Computed values

1. Sn2GeSe6 (space group C2/m), sheet, 2 layers: r²SCAN+D3(BJ) mean NN distance 2.630 Å, thickness between the outermost atoms 9.438 Å, average spacing between neighboring layers 6.208 Å